rock salt-type GaN:Sc (16.7% of cations), zero stress, one Ga40Sc8N48 special quasirandom structure (SQS) / HSE06 on r²SCAN+rVV10 geometries (remark: the same calculation in r2SCAN+rVV10 missed its lab check) / energy relative to the wurtzite phase: 648.9 meV per formula unit
ZB GaN containing 4.17% gadolinium (cation basis), zero stress, one Ga46Gd2N48 special quasirandom structure (SQS) / r²SCAN+rVV10 (remark: not checked against measurements) / energy relative to the wurtzite phase: 19.8 meV per formula unit
Ge-doped layered hexagonal AlN with charge-compensating cation vacancies (Ge on 12.5%, vacancies on 4.17% of cation sites), layers held flat, zero stress, one Al40Ge6N48 special quasirandom structure (SQS) / DFT (PBEsol) (remark: not checked against measurements) / energy relative to the wurtzite phase: 192.2 meV per formula unit
zincblende Al0.67Sc0.33N with 12.5% Si and 4.17% charge-compensating vacancies on the cation sublattice, zero stress, one Al24Sc16Si6N48 special quasirandom structure (SQS) / DFT-LDA (remark: not checked against measurements) / energy relative to the wurtzite phase: 101.4 meV per formula unit
cubic (zinc blende) AlN with compensating V_cation and V_N at 2.08% and 2.08% of their respective sublattices, Al47N47 periodic cell, no epitaxial constraint, relaxed lattice / r²SCAN+rVV10 (remark: not checked against measurements) / energy relative to the wurtzite phase: 62.7 meV per formula unit
nonpolar layered hexagonal AlN in which the layers are held flat and boron substitutes for 25% of the cations by filling neighboring basal layers in sequence, Al36B12N48 periodic cell, no epitaxial constraint, relaxed lattice / r²SCAN+rVV10 (remark: not checked against measurements) / energy relative to the wurtzite phase: 558.5 meV per formula unit
layered hexagonal phase of GaN with a dysprosium cation fraction of 33.3%, constrained to stay flat, zero stress, one Ga32Dy16N48 special quasirandom structure (SQS) / r2SCAN meta-GGA (remark: not checked against measurements) / energy relative to the wurtzite phase: 269.4 meV per formula unit
layered hexagonal phase of GaN with a scandium cation fraction of 29.2%, constrained to stay flat, zero stress, one Ga34Sc14N48 special quasirandom structure (SQS) / HSE06 on r²SCAN+rVV10 geometries (remark: not checked against measurements) / energy relative to the wurtzite phase: 243.9 meV per formula unit